{"compound": "ordered Hf₀.₅Zr₀.₅O₂", "space_group": "Pc", "system": "N dopant on an O site paired with a Si dopant on a Hf site, polar orthorhombic phase, Hf and Zr in alternate (001) planes, charge +3, on the O site with 2 Hf at 2.04 to 2.13 Å and 1 Zr at 2.17 Å, atom: O with 1 N at 1.47 Å, 1 Hf at 2.12 Å and 1 Zr at 2.35 Å, 1.5 Å from the defect", "method": "r²SCAN ΔSCF", "remark": "such values missed their lab check", "O 1s core-level shift relative to the same site in the perfect crystal [eV]": 2.21, "O 1s binding energy minus its site-averaged value in the defect-free lattice [eV]": 1.99, "initial-state term of ΔEB(O 1s) (defective minus perfect crystal, same site) [eV]": 2.11, "screening contribution to the O 1s binding-energy shift with respect to the corresponding site in the pristine crystal [eV]": 0.10}
{"compound": "amorphous Al2O3 between Mo(110) electrodes with 6.2 more O per nm²", "system": "O atom (bonded to 3 Al at 1.73 to 1.90 Å; bonded to the added Al; 2.8 Å into the amorphous Al2O3 from the electrode's outer plane) at Al on Mo's site (1.0 Å outside the electrode's outer plane) in a stack", "method": "LAK ΔSCF on r²SCAN geometries", "remark": "atoms' shifts narrowly missed their lab check; one small model of the interface; the stack has a lower, rebuilt form", "O 1s core-level shift relative to the same atom in the defect-free structure [eV]": 0.62}
{"compound": "Al₂O₃-covered Si(001)", "system": "O atom (bonded to 3 Al at 1.79 to 1.93 Å; 2.5 Å from the defect's centre; 4.6 Å into the amorphous Al2O3 from the interface) at an O vacancy (charge 0; 4.3 Å into the amorphous Al2O3 from the interface) in a stack", "method": "HSE06 ΔSCF", "remark": "atoms' shifts narrowly missed their lab check; one small model of the interface", "O 1s core-level shift relative to the same atom in the defect-free structure [eV]": 0.07}
{"compound": "Si(110) with a full monolayer of H, one bound to each top Si atom", "system": "O atom (in HO4Ru; bonded to Ru, and to Si of the surface; O-Ru 2.05 Å, O-surface Si 1.61 Å; one of 2 alike) of reacted RuO4 (split into HO3Ru (with H from the slab, on Si) and O (on Si)), surface concentration Γ = 0.80 nm⁻²", "method": "HSE06 ΔSCF on r²SCAN+rVV10 geometries", "remark": "not checked against measurements; other products may be lower", "O 1s binding energy minus that of O bonded to Ru in gaseous RuO₄ [eV]": -5.50}
{"compound": "NH₂-, OH- and NH-terminated amorphous Si₂N₂O (1.7, 3.4 and 3.4 per nm², respectively)", "system": "O atom (in C2HF3O2; bonded to H and C; accepting an H bond from O) of reacted CF3COOH (inserted into a surface Si-N bond), surface concentration Γ = 0.85 nm⁻²", "method": "r²SCAN ΔSCF on r²SCAN+rVV10 geometries", "remark": "not checked against measurements; one small patch, and a learned potential made the glass; the surface is metastable, as it has a lower form; other products may be lower", "O 1s binding energy shift relative to O bonded to H and C in gas-phase CF₃COOH [eV]": -2.64, "O 1s initial-state CLS relative to the O bonded to H and C in the free CF₃COOH molecule [eV]": -1.30, "final-state contribution to the O 1s core-level shift vs. gas-phase CF₃COOH O bonded to H and C [eV]": -1.34}
{"compound": "baddeleyite-type HfO₂", "system": "Sn dopant on a Hf site paired with a Sr dopant on a Hf site, charge -2, atom: O with 1 Sn at 1.95 Å, 1 Hf at 2.03 Å and 1 Sr at 2.30 Å, 2.0 Å from the defect", "method": "PBEsol ΔSCF on r²SCAN geometries", "remark": "such values missed their lab check", "O 1s core-level shift relative to the same site in the perfect crystal [eV]": -0.82, "O 1s binding energy minus its site-averaged value in the defect-free lattice [eV]": -1.05}
{"compound": "MgO", "space_group": "Fm-3m", "system": "Ga on Mg's site next to Li on Mg's site, charge 0, atom: O with 1 Ga at 1.99 Å, 4 Mg at 2.06 to 2.17 Å and 1 Li at 2.19 Å, 2.0 Å from the defect", "method": "HSE06 ΔSCF on r²SCAN geometries", "remark": "such values missed their lab check", "ΔEB(O 1s) relative to the perfect crystal [eV]": 0.10}
{"compound": "a-Hf₀.₅Zr₀.₅O₂ on a-SiO₂", "system": "O atom (bonded to 1 Zr at 1.90 Å and 1 Hf at 1.96 Å with an angle of 155°; 3.6 Å from the defect's centre; 1.3 Å into the amorphous Hf0.5Zr0.5O2 from the interface) at an O vacancy (charge 0; 2.7 Å into the amorphous Hf0.5Zr0.5O2 from the interface) in a stack", "method": "PBEsol ΔSCF on HSE06 geometries", "remark": "atoms' shifts narrowly missed their lab check; one small model of the interface", "O 1s core-electron binding energy shift (ΔCEBE), zeroed at the interior average of the amorphous Hf₀.₅Zr₀.₅O₂ film without the defect [eV]": -0.25, "oxygen 1s chemical shift excluding final-state screening, referred to the average photoemission line inside the amorphous Hf₀.₅Zr₀.₅O₂ film without the defect [eV]": -0.38, "core-hole relaxation contribution to the O 1s chemical shift vs. the defect-free a-Hf₀.₅Zr₀.₅O₂ interior average [eV]": 0.13}
{"compound": "bare Al(111)", "system": "O atom (bonded to C and Al, and to Al of the surface) of intact adsorbed AlMe2(OiPr), coverage 0.91 per nm²", "method": "RPBE ΔSCF on r²SCAN+rVV10 geometries", "remark": "not checked against measurements", "core-level O 1s binding-energy shift (relative to O bonded to C and Al in gaseous AlMe2(OiPr), after adding the adsorbate-free surface's work function) [eV]": -0.60}
{"compound": "a-Al₂O₃ on a-InGaZnO₄", "system": "added O atom (bonded to 1 O at 1.45 Å, 1 Ga at 1.87 Å and 1 In at 2.29 Å; 5.3 Å into the amorphous InGaZnO4 from the interface) at interstitial O (charge 0; 5.3 Å into the amorphous InGaZnO4 from the interface) in a stack", "method": "r²SCAN ΔSCF on HSE06 geometries", "remark": "atoms' shifts narrowly missed their lab check; one small model of the interface; includes a wider rearrangement of the stack", "O 1s core-electron binding energy shift (ΔCEBE), zeroed at the interior average of the amorphous InGaZnO₄ film without the defect [eV]": 1.67}
{"compound": "a-SiO₂ on a-InGaZnO₄", "system": "O atom (bonded to 1 O at 1.45 Å and 2 Zn at 1.99 to 2.04 Å; bonded to the added O; 2.5 Å into the amorphous InGaZnO4 from the interface) at interstitial O (charge 0; 1.7 Å into the amorphous InGaZnO4 from the interface) in a stack", "method": "PBEsol ΔSCF on HSE06 geometries", "remark": "atoms' shifts narrowly missed their lab check; one small model of the interface; a final state kept from drawing electrons into an empty level", "O 1s core-level shift relative to the same atom in the defect-free structure [eV]": 1.19, "contribution of initial-state effects to the oxygen 1s XPS shift compared with the same atom without the defect [eV]": 0.66, "contribution of final-state screening to the oxygen 1s XPS shift compared with the same atom without the defect [eV]": 0.53}
{"compound": "interface model of orthorhombic Hf₀.₅Zr₀.₅O₂(100) on a-Al₂O₃", "system": "O atom (bonded to 2 Al at 1.84 to 2.14 Å, 1 Hf at 2.22 Å and 1 Zr at 2.32 Å; 2.2 Å from the defect's centre; 0.1 Å into the amorphous Al2O3 from the interface) at an O vacancy (charge +2; at the interface) in a stack", "method": "HSE06 ΔSCF", "remark": "atoms' shifts narrowly missed their lab check; one small model of the interface; the alloy is an ordered stand-in; includes this model's interface dipole", "O 1s core-level binding energy shift, referenced to the mean line inside orthorhombic Hf₀.₅Zr₀.₅O₂ without the defect [eV]": 0.94}
{"compound": "HfSiO₄-covered Si(001)", "system": "O atom (bonded to 1 Si at 1.62 Å and 1 Hf at 1.94 Å with an angle of 178°; 2.1 Å from the defect's centre; 0.5 Å into the amorphous HfSiO4 from the interface) at an O vacancy (charge 0; 0.4 Å into the amorphous HfSiO4 from the interface) in a stack", "method": "PBEsol ΔSCF on HSE06 geometries", "remark": "atoms' shifts narrowly missed their lab check; one small model of the interface", "O 1s core-electron binding energy shift (ΔCEBE), zeroed at the interior average of the amorphous HfSiO₄ film without the defect [eV]": -0.58, "oxygen 1s chemical shift excluding final-state screening, referred to the average photoemission line inside the amorphous HfSiO₄ film without the defect [eV]": 0.12, "core-hole relaxation contribution to the O 1s chemical shift vs. the defect-free a-HfSiO₄ interior average [eV]": -0.70}
{"compound": "amorphous ternary oxide containing indium and gallium in a mole ratio of 2 to 1", "system": "O atom (neighbours Ga at 1.84 Å (which has 4 O), In at 2.08 Å (5 O), In at 2.19 Å (5 O); 2.13 Å from the defect) at an O vacancy (charge +2; the missing O was bonded to 2 In and 1 Ga; nearest metals Ga at 2.0 Å, In at 2.3 Å, In at 2.6 Å, Ga at 2.9 Å and Ga at 3.7 Å)", "method": "LAK ΔSCF on r²SCAN geometries", "remark": "not checked against measurements; a learned potential made the glass; without the cell's charged background, about 0.2 eV higher per unit of positive charge", "O 1s core-level binding energy shift relative to the O average in the defect-free film [eV]": 0.37}
{"compound": "a-HfO₂ on a-InGaZnO₄", "system": "O atom (bonded to 1 Zn at 1.91 Å and 2 In at 2.04 to 2.14 Å; 5.2 Å from the defect's centre; 5.3 Å into the amorphous InGaZnO4 from the interface) at a Ga vacancy with added 2 H (charge +2; spin moment 1 μB; 2.3 Å into the amorphous InGaZnO4 from the interface) in a stack", "method": "PBEsol ΔSCF on HSE06 geometries", "remark": "atoms' shifts narrowly missed their lab check; one small model of the interface; the mean of any spin-split line; includes a wider rearrangement of the stack; atoms move off their sites", "O 1s core-level shift relative to the same atom in the defect-free structure [eV]": 0.01}
{"compound": "TaN(001)/amorphous HfO₂/TaN(001) with an excess of 4.8 O atoms nm⁻²", "system": "O atom (bonded to 1 Hf at 1.98 Å and 3 Ta at 2.06 to 2.49 Å; 1.1 Å from the defect's centre; 1.2 Å outside the electrode's outer plane) at an N vacancy (0.3 Å outside the electrode's outer plane) in a stack", "method": "r²SCAN ΔSCF", "remark": "atoms' shifts narrowly missed their lab check; one small model of the interface; the stack has a lower, rebuilt form; includes a wider rearrangement of the stack; atoms move off their sites; the shift's zero is unsure by a few tenths of an eV", "O 1s XPS chemical shift from the mean binding energy 3–5.5 Å from the metal electrode in defect-free amorphous HfO₂ [eV]": 0.26}
{"compound": "a-In–Ga–Zn–O with cation ratio In:Ga:Zn = 1:4:1", "system": "O atom (neighbours Ga at 1.81 Å (which has 4 O), Zn at 1.94 Å (4 O), In at 2.01 Å (5 O)), quenched sample no. 3, free of defects", "method": "HSE06 ΔSCF on r²SCAN geometries", "remark": "not checked against measurements; a learned potential made the glass", "O 1s core-level binding energy shift relative to the O average in the defect-free film [eV]": -0.51}
{"compound": "amorphous In-Zn oxide (In:Zn = 1:1)", "system": "O atom (of a hydroxyl; neighbours In at 2.11 Å (which has 5 O), In at 2.28 Å (5 O), In at 2.36 Å (5 O); H at 1.009 Å; 1.01 Å from the defect) at an O vacancy holding two H (charge +2; as one H on metal and a hydroxyl; the missing O was bonded to 3 In; nearest metals In at 1.9 Å, In at 2.3 Å, In at 2.7 Å, Zn at 3.3 Å and Zn at 3.4 Å)", "method": "HSE06 ΔSCF on r²SCAN geometries", "remark": "a learned potential made the glass; includes a lasting rearrangement of the glass; without the cell's charged background, about 0.2 eV higher per unit of positive charge", "O 1s core-level binding energy shift relative to the O average in the defect-free film [eV]": 1.65}
{"compound": "monoclinic HfO₂(010) sandwiched between TiN(001) electrodes", "system": "O atom (bonded to 1 Al at 1.84 Å and 2 Hf at 2.07 to 2.19 Å; bonded to the added Al; 2.2 Å into the monoclinic HfO2(010) from the electrode's outer plane) at Al on Ti's site (0.4 Å outside the electrode's outer plane) in a stack", "method": "r²SCAN ΔSCF", "remark": "atoms' shifts narrowly missed their lab check; one small model of the interface; the stack has a lower, rebuilt form", "O 1s core-level shift relative to the same atom in the defect-free structure [eV]": 0.39}
{"compound": "amorphous In-Ga-Zn oxide (In:Ga:Zn = 5:1:6)", "system": "O atom (neighbours Ga at 1.85 Å (which has 4 O), Zn at 1.97 Å (4 O), Zn at 2.10 Å (4 O), In at 2.24 Å (6 O); 3.59 Å from the defect) at an O vacancy (charge 0; the missing O was bonded to 2 In and 2 Zn; nearest metals In at 1.8 Å, In at 1.9 Å, Zn at 2.0 Å, Zn at 2.6 Å and Ga at 3.7 Å)", "method": "LAK ΔSCF on r²SCAN geometries", "remark": "not checked against measurements; a learned potential made the glass", "O 1s core-level binding energy shift relative to the O average in the defect-free film [eV]": 0.76}
{"compound": "bare W(110)", "system": "O atom (bonded to C and Al, and to W of the surface) of intact adsorbed AlMe2(OiPr), coverage 0.88 per nm²", "method": "r²SCAN ΔSCF on r²SCAN+rVV10 geometries", "remark": "not checked against measurements; at best metastable, as a reacted form is lower", "core-level O 1s binding-energy shift (relative to O bonded to C and Al in gaseous AlMe2(OiPr), after adding the adsorbate-free surface's work function) [eV]": -0.22, "initial-state part of the O 1s shift (relative to O bonded to C and Al in gaseous AlMe2(OiPr), after adding the adsorbate-free surface's work function) [eV]": 2.58, "final-state (screening) part of the O 1s shift (relative to O bonded to C and Al in gaseous AlMe2(OiPr), after adding the adsorbate-free surface's work function) [eV]": -2.80}
{"compound": "silanol-terminated SiO₂ (α-cristobalite, (101) face) with 4.9 single ≡Si–OH sites per nm²", "system": "O atom (in C4H10AlO3; bonded to H and O; donating an H bond to O) of the adsorbed product of the step O-AlEt2* + O3 → O-AlEt(CH2CH2-OOOH)* (earlier: AlEt3 monomer binds at O-H and loses Et as C2H6), surface concentration Γ = 0.61 nm⁻²", "method": "HSE06 ΔSCF on r²SCAN+rVV10 geometries", "remark": "not checked against measurements; the product may have lower forms; less sure, as electrons probably drifted into a level that the hole pulls down", "O 1s binding energy minus that of O bonded to O in gaseous O₃ [eV]": -2.66}
{"compound": "cubic Sc₂O₃", "space_group": "Ia3̄", "system": "Zr dopant on a Sc site paired with a Sc monovacancy, charge -2, on the Sc site with 6 O at 2.12 Å and the Sc site with 6 O at 2.08 to 2.16 Å, atom: O with 3 Sc at 1.97 to 2.08 Å, 2.4 Å from the defect", "method": "r²SCAN ΔSCF", "remark": "such values missed their lab check", "ΔEB(O 1s) relative to the perfect crystal [eV]": -1.19, "initial-state contribution to the O 1s core-level shift relative to the perfect crystal [eV]": -1.14, "final-state relaxation contribution to the O 1s BE shift from the perfect-lattice value [eV]": -0.05}
{"compound": "clean InP(110)", "system": "O atom (bonded to P of the surface; accepting an H bond from O) of reacted H2O2 (split into O (on P) and H2O (on In)), surface concentration Γ = 0.68 nm⁻²", "method": "r²SCAN ΔSCF on r²SCAN+rVV10 geometries", "remark": "not checked against measurements; other products may be lower", "O 1s core-electron binding energy shift (ΔCEBE) from the O with bonded neighbours H and O in H₂O₂ vapour [eV]": -6.17, "initial-state effect on the oxygen 1s binding-energy shift with respect to O bound to H and O in gas-phase H₂O₂ [eV]": -2.17, "final-state (screening) part of the O 1s shift relative to O bonded to H and O in gaseous H₂O₂ [eV]": -4.00}